Computed values

- amorphous InGaZnO4 (cooled at 270 K/ps), Ga atom (with a share of the trapped electrons; neighbours O at 1.86, 1.87 and 1.88 Å; nearest metal Zn at 2.54 Å; 1.76 Å from the defect) at an O vacancy (charge 0; the missing O was bonded to 2 Ga and 1 Zn; nearest metals Zn at 1.6 Å, Ga at 1.8 Å, Ga at 1.8 Å, Zn at 3.2 Å and In at 3.4 Å): LAK ΔSCF on r2SCAN geometries (remark: not checked against measurements; a learned potential made the glass) Ga 2p chemical shift in binding energy, referenced to the average of all Ga sites in the defect-free film -0.26 eV